Simulation summary

r2SCAN+rVV10 gives triclinic NF3 (P-1) a volume of 12.7 Å³ per atom.
r2SCAN+rVV10 gives dimorphite (As4S3) (Pnma) a net magnetic moment of 0.00 μB per atom.
r2SCAN+U gives monoclinic NiCr2O7 (P21/c) a largest atomic moment of 1.68 μB, a magnetisation of 0.00 T and a lead of parallel spins over the best other order of -4 meV per magnetic atom.
r2SCAN+rVV10 gives trigonal ordered Mg0.8Cd0.2Se (P3m1) a density of 3.78 g/cm³, an energy above competing phases of 17 meV/atom and a cohesive energy of 3.52 eV/atom.
r2SCAN+rVV10 predicts that trigonal Y3Au3Bi4 (P3m1) has a formation energy of -0.64 eV per atom.
r2SCAN+rVV10, without spin-orbit coupling, at 300 K predicts that ScIn5Se3S6 (P63cm) has a density-of-states mass of the electrons of 1.68 mₑ and a density-of-states mass of the holes of 2.61 mₑ.
HSE06 predicts that Mg3Al2Sb4 (C2/c) has a formation energy of -0.33 eV per atom.
r2SCAN+rVV10 predicts that trigonal V2Mo3O14 (P3) has a volume of 15.2 Å³ per atom.